{"compound": "3C-carborundum", "space_group": "F-43m", "system": "Si-site Cu (Cu_Si), charge state -1, 2 unpaired electrons", "method": "PBEsol", "remark": "rough, as its electronic state depends on the k-points; sensitive to a small gap between the defect's levels", "stretching force constant between Cu and C (the 3 nearest C) [eV/Å²]": 5.1, "stretching force constant between Cu and C (the 4th nearest C) [eV/Å²]": 5.5}